Calculated properties

Crystal, Symmetry, Theory, Remark, Electron effective mass [m_e]
ordered SnBeS₀.₅Se₁.₅, P3m1, r2SCAN, doubtful: the gap is so narrow that the bands may be inverted, 1.18
K₂CaI₄, C2/m, PBEsol, doubtful, 0.70